Simulation summary

crystal, case, method, remark, "relaxation energy (charge +1, from the geometry of charge +2) [eV]", "Huang Rhys factor (charge +1, from the geometry of charge +2)"
c-In₂O₃, "O monovacancy, net spin 0 μB at charge +2 and 1 μB at charge +1", HISS, from an extrapolated curve; such values missed their lab check, 0.69, 26